Computed values

Within r²SCAN, Ag substituting for Fe (next to 4 Fe, 4 Ni and 4 Pt) in Fe5Co2Pt2Ni in P4/mmm (20% Ag) is found to have a density of states within about 0.4 eV of the Fermi level of 0.543 states/eV per atom, a spin polarisation near the Fermi level of -51.05 %, a net spin moment of the cell of 16.81 μB and a largest spin moment on one atom of 3.157 μB. Within WC, a neutral vacant Se site (VSe) (6-fold site) in Ti3Se4 in P6_3/m (28-atom supercell) is found to have a density of states within about 0.4 eV of the Fermi level of 0.739 states/eV per atom. Within r²SCAN, a Sn dopant on a Si site (SnSi) in orthorhombic TiNiSi in Pnma (sublattice concentration 1/8) is found to have a density of states within about 0.4 eV of the Fermi level of 0.503 states/eV per atom. Mg5Al3 in Amm2 was studied in r²SCAN, where its density of states within about 0.4 eV of the Fermi level equals 0.407 states/eV per atom. Within r²SCAN, neutral Cu in an interstitial position (Cu_i) in AgTaS3 in Cmcm (30-atom supercell) (remark: doubtful) is found to have a density of states within about 0.4 eV of the Fermi level of 0.120 states/eV per atom. α-TiPt was studied in r²SCAN, where its density of states within about 0.4 eV of the Fermi level equals 0.881 states/eV per atom. A P dopant on a S site (PS) (site 3 of 4) in NbMo3S8 in Pmm2 (3.12% P doping) was studied in PBE+D3(BJ) (remark: doubtful), where its density of states within about 0.4 eV of the Fermi level equals 0.290 states/eV per atom. Within PBEsol, Nb2CN in P-3m1 (under +2% of biaxial strain in the (0001) plane) is found to have a density of states within about 0.4 eV of the Fermi level of 0.427 states/eV per atom. Within PBEsol, an Al dopant on a Si site (AlSi) (site 2 of 6) in Si6GeCSn4 in Pm (8.33% Al doping) (remark: doubtful) is found to have a density of states within about 0.4 eV of the Fermi level of 0.220 states/eV per atom. Within revPBE, a neutral Ta-on-Ti antisite (TaTi) in TiTaNbN3 in Pmm2 (24-atom supercell) is found to have a density of states within about 0.4 eV of the Fermi level of 0.362 states/eV per atom. Within r²SCAN+rVV10, NiCu2 in Fmmm is found to have a density of states within about 0.4 eV of the Fermi level of 0.675 states/eV per atom. Within PBE, hcp Pt in P63/mmc (remark: doubtful) is found to have a density of states within about 0.4 eV of the Fermi level of 1.607 states/eV per atom. Within PBE, Ga substituting for Al (next to 6 Al, 6 Ni and 1 Pt) in PtNi3Al4 in R3 (12.5% Ga) (remark: doubtful) is found to have a density of states within about 0.4 eV of the Fermi level of 0.279 states/eV per atom. Within PBE, a neutral vacant C site (VC) (next to 3 Nb and 3 Ta) in ordered Ta0.75Nb0.25C in R-3m (32-atom supercell) is found to have a density of states within about 0.4 eV of the Fermi level of 0.349 states/eV per atom. InSn in I-4m2 was studied in PBEsol, where its density of states within about 0.4 eV of the Fermi level equals 0.595 states/eV per atom. A Si dopant on a Sb site (SiSb) in famatinite-type Cu3SbSe4 (sublattice concentration 1/4) was studied in SCAN, where its density of states within about 0.4 eV of the Fermi level equals 0.379 states/eV per atom. AgSn2 in Fm-3m was studied in PBEsol, where its density of states within about 0.4 eV of the Fermi level equals 0.479 states/eV per atom. HfZr3CN3 in R3m was studied in r²SCAN, where its density of states within about 0.4 eV of the Fermi level equals 0.260 states/eV per atom. Zn substituting for Al (site 2 of 4) in Nb3Al8 in C2/m (1 in 24) was studied in PBE, where its density of states within about 0.4 eV of the Fermi level equals 0.405 states/eV per atom. A neutral Zr-on-Nb antisite (ZrNb) in Zr3NbC4 in R-3m (32-atom supercell) was studied in PBEsol, where its density of states within about 0.4 eV of the Fermi level equals 0.227 states/eV per atom. Within r²SCAN, a Ga dopant on a Ru site (GaRu) in Sr2RuSnO6 in I4/m (sublattice concentration 1/4) (remark: doubtful) is found to have a density of states within about 0.4 eV of the Fermi level of 0.179 states/eV per atom and a spin polarisation near the Fermi level of -99.68 %. Within r²SCAN, Ti4NbN5 in R-3m is found to have a density of states within about 0.4 eV of the Fermi level of 0.407 states/eV per atom. Within r²SCAN, neutral N in an interstitial position (N_i) in C54-TiSi2 ((001)-oriented, in-plane biaxial strain of +2.4%, supercell size 36 atoms) is found to have a density of states within about 0.4 eV of the Fermi level of 0.328 states/eV per atom. A Cu dopant on an Au site (CuAu) (5-fold site) in ThAu2Al2 in Cmme (sublattice concentration 1/12) was studied in r²SCAN+D3(BJ), where its density of states within about 0.4 eV of the Fermi level equals 0.371 states/eV per atom. Within GFN1-xTB (tight binding), Sb substituting for Si (site 1 of 5) in GeSi5C5Sn in P3m1 (1 in 15) is found to have a density of states within about 0.4 eV of the Fermi level of 0.105 states/eV per atom. Within LDA, a neutral vacant Co site (VCo) in CoNiSi4 in R-3m (24-atom supercell) is found to have a density of states within about 0.4 eV of the Fermi level of 0.245 states/eV per atom. ScTiB4 in Immm was studied in PBEsol, where its density of states within about 0.4 eV of the Fermi level equals 0.230 states/eV per atom. Within PBEsol, a neutral Sn-on-Ge antisite (SnGe) in GeSi2C2Sn in P3m1 (24-atom supercell) is found to have a density of states within about 0.4 eV of the Fermi level of 0.180 states/eV per atom. Within PBE+D3, AuCuSn2 in P3m1 is found to have a density of states within about 0.4 eV of the Fermi level of 0.333 states/eV per atom. WIr3O8 in P2/m was studied in PBE, where its density of states within about 0.4 eV of the Fermi level equals 0.508 states/eV per atom. Within PBE, Co2FeSi in Fm-3m (remark: doubtful) is found to have a density of states within about 0.4 eV of the Fermi level of 0.722 states/eV per atom and a spin polarisation near the Fermi level of -45.74 %. Within PBEsol, substitutional Ag (AgPd) in Pd (sublattice concentration 1/27) (remark: doubtful) is found to have a density of states within about 0.4 eV of the Fermi level of 1.579 states/eV per atom.